| compound | symmetry | method | remark | elastic stiffness constant C$_{44}$ [GPa] | Poisson's ratio from the Hill-averaged bulk and shear moduli | v$_{L}$ (polycrystal) [km s⁻¹] | isotropic aggregate V$_{S}$ [km s⁻¹] | elastic Debye temperature θ$_{D}$ [K] |
|---|---|---|---|---|---|---|---|---|
| Ni$_{2}$MoTi$_{3}$ | P4/mmm, No. 123 | EAM (force field) | doubtful: it relaxed to a cell whose proportions differ from the given one's by over 8% | 88.01 | 0.319 | 5.659 | 2.915 | 393.5 |